Crystal; Case; Functional; Remark; Result
rutile TiO2; (001) film clamped to the lattice of RuO2, space group P42/mnm; DFT (LDA); not checked against measurements; "strain energy with respect to the stress-free structure 55.6 meV per formula unit; mean biaxial stress (negative if compressive) -11.5 GPa; biaxial strain (positive = tensile) -2.67 %"
perovskite SrZrO3; (001) film at +2% biaxial strain, space group Pnma; r2SCAN+rVV10; not checked against measurements; "strain energy with respect to the stress-free structure 52.0 meV per formula unit; mean biaxial stress (negative if compressive) 6.1 GPa"
perovskite LaScO3; (001) film at +1% biaxial strain, space group P21/m; DFT (LDA); not checked against measurements; "strain energy with respect to the stress-free structure 14.2 meV per formula unit; mean biaxial stress (negative if compressive) 3.2 GPa"
rutile TiO2; (100) film strained 25% of the way to the lattice of SnO2, space group Pnn2; r2SCAN+rVV10; not checked against measurements; "strain energy with respect to the stress-free structure 20.8 meV per formula unit; mean biaxial stress (negative if compressive) 5.4 GPa; in-plane strain imposed via the basal lattice parameter (positive = tensile) 0.89 %; film in-plane strain set through cell parameter c (positive in tension) 2.12 %"
TiO2 in the rutile structure; (110) film clamped to the lattice of RhO2, space group Cmm2; DFT (LDA); not checked against measurements; "strain energy with respect to the stress-free structure 82.1 meV per formula unit; mean biaxial stress (negative if compressive) 3.6 GPa; in-plane strain imposed via the basal lattice parameter (positive = tensile) -2.71 %; film in-plane strain set through cell parameter c (positive in tension) 4.85 %"
TiO2 in the rutile structure with Ge occupying 1 of the Ti sites in 8 formula units; (110) film, -2% epitaxial strain, C2/m structure; DFT (PBEsol); "not checked against measurements; for one orientation of the dopants"; "strain energy with respect to the stress-free structure 45.7 meV per formula unit; mean biaxial stress (negative if compressive) -12.1 GPa"
perovskite-structured BaTiO3; (111) film, -2% epitaxial strain, R3m structure; DFT (PBEsol); not checked against measurements; "strain energy with respect to the stress-free structure 49.3 meV per formula unit; mean biaxial stress (negative if compressive) -6.9 GPa"
rutile TiO2 with 2 Ti replaced by Al and 1 oxygen vacancy in a supercell of 8 formula units; lowest-energy arrangement considered, +2% biaxial epitaxial strain, (110) film, space group Cm, No. 8; DFT (LDA); not checked against measurements; "strain energy with respect to the stress-free structure 37.2 meV per formula unit; mean biaxial stress (negative if compressive) 9.2 GPa"
TiO2 in the rutile structure; (110) film coherently strained by +0.5% in plane, Imma space group; DFT (LDA); "not checked against measurements; its symmetry isn't settled"; "strain energy with respect to the stress-free structure 3.1 meV per formula unit; mean biaxial stress (negative if compressive) 3.0 GPa"
rs-MgO; (111) film, +2% epitaxial strain, R-3m structure; DFT (LDA); not checked against measurements; "strain energy with respect to the stress-free structure 18.2 meV per formula unit; mean biaxial stress (negative if compressive) 7.8 GPa"
rutile TiO2 with 2 Al for Ti and 1 O vacancy in 16 formula units; lowest arrangement found, (110) film strained 50% of the way to the lattice of RuO2, space group Cm; DFT (PBEsol); "not checked against measurements; the rutile cell can't hold a distortion that may lower it; for one orientation of the dopants"; "strain energy with respect to the stress-free structure 22.5 meV per formula unit; mean biaxial stress (negative if compressive) 3.0 GPa; in-plane strain imposed via the basal lattice parameter (positive = tensile) -1.24 %; film in-plane strain set through cell parameter c (positive in tension) 2.74 %"
SrTiO3 (perovskite, 8 f.u. cell, 4 Ba in place of Sr); one quasi-random cell, (110) film at +2% biaxial strain, space group Cc; DFT (LDA); "not checked against measurements; for one orientation of the dopants"; "strain energy with respect to the stress-free structure 44.3 meV per formula unit; mean biaxial stress (negative if compressive) 5.7 GPa"